Task: estimate the DFT-r2SCAN result for a triclinic Ag1 O14 P4 Ru2(01-1) slab in No. 2 (terminated by O over P and O).
Answer: work function 8.15 eV